DFT results

r2SCAN meta-GGA run on Be4SrBaP4 (P4/mmm, #123) finished: magnetization M = 0.00 Bohr magnetons per atom
HSE06 hybrid DFT run on pyrochlore indium digermanate finished: magnetization M = 0.00 Bohr magnetons per atom
r2SCAN+rVV10 run on InYGe2Te6 (R3, #146) finished: magnetization M = 0.00 Bohr magnetons per atom
r2SCAN+rVV10 run on MgRbBO3 (P213, #198) finished: magnetization M = 0.00 Bohr magnetons per atom
r2SCAN+rVV10 run on BaCuSb (P63/mmc) finished: magnetization M = 0.00 Bohr magnetons per atom
r2SCAN meta-GGA run on NiDy2As2 (P63/mmc, #194) (remark: 4f moments left out) finished: magnetization M = 0.00 Bohr magnetons per atom
r2SCAN+rVV10 run on CsK3Se2 (Pn-3m) finished: magnetization M = 0.00 Bohr magnetons per atom
r2SCAN meta-GGA run on silver(I) bromide (F-43m, #216) finished: magnetization M = 0.00 Bohr magnetons per atom
rev-vdW-DF2 run on prussic acid (Imm2, #44) finished: magnetization M = 0.00 Bohr magnetons per atom
HSE06 hybrid DFT run on wurtzite cadmium(II) oxide finished: magnetization M = 0.00 Bohr magnetons per atom
r2SCAN meta-GGA run on lanthanum magnesium titanate (P21/m, #11) finished: magnetization M = 0.00 Bohr magnetons per atom
r2SCAN meta-GGA run on BiLiO2 (Pccm, #49) finished: magnetization M = 0.00 Bohr magnetons per atom
r2SCAN meta-GGA run on In2IrMg (Fm-3m, #225) finished: magnetization M = 0.00 Bohr magnetons per atom
r2SCAN meta-GGA run on WTaAlO7 (R3m, #160) finished: magnetization M = 0.00 Bohr magnetons per atom
r2SCAN+rVV10 run on InPd2Ca2 (C2/c, #15) finished: magnetization M = 0.00 Bohr magnetons per atom
r2SCAN meta-GGA run on antifluorite dimagnesium stannide finished: magnetization M = 0.00 Bohr magnetons per atom